First-principles data

With r2SCANh, we obtain for CaGe2O5 in Pbam a calculated E_gap of 4.79 eV.
With r2SCAN, we obtain for W11Al4 (1-12) in P-1, triclinic a surface energy γ of 2.86 J m-2.
With HSE06, we obtain for InAl15As16S48 in Cm a calculated E_g (with SOC) of 1.82 eV.
With r2SCAN+rVV10, we obtain for BaSi in Cmcm, orthorhombic a ρ_calc of 4.42 g/cm³, an E_coh per atom of 4.08 eV per atom and a density of states at the Fermi energy of 0.246 per eV per atom. In the lab, it shows a density of 4.433 g/cm³ (X-ray).
With r2SCAN, we obtain for ScTi2N2 in C2/m, monoclinic a ΔE_f of -1.68 eV per atom.
With the study of doping limits (r2SCAN, against HSE06's band edges), we obtain for Zn2GeO4 in P4122 an E_pin(p-type) − E_VBM of 1.48 eV and an n-type Fermi-level pinning position below the conduction band edge of -0.26 eV.
Calculations on Zr3Si2 in P4/mbm with r2SCAN yield a net magnetization of 0.00 μB/atom.
With G0W0 from r2SCAN, we obtain for Lu2Te3 in Fddd, orthorhombic (start: r²SCAN, carriers: electrons) a G0W0 electron effective mass along the lightest direction of 0.31 mₑ, a G0W0 electron effective mass along the heaviest direction of 0.33 mₑ, an assured electron density-of-states effective mass (G0W0) of 0.45 mₑ, a G₀W₀ conduction-band complexity factor of 4.6 and an assured n-type complexity factor calculated with G0W0 of 1.8.
Calculations on Fe2Co3Si in Cmmm with r2SCAN yield a shear modulus of 118 GPa and an elastic modulus (E) of 298 GPa.
Calculations on Ti3In in P21/m, monoclinic with r2SCAN yield a ΔE_f of -0.19 eV per atom.
Calculations on double perovskite Ba2InNbO6 with the study of doping limits (r2SCAN, against HSE06's band edges) yield an n-type Fermi-level pinning position below the conduction band edge of 1.208 eV and an E_pin(p-type) − E_VBM of 1.09 eV.
With r2SCAN, we obtain for Mn3Ru13 in Amm2, orthorhombic a bulk modulus K of 253 GPa.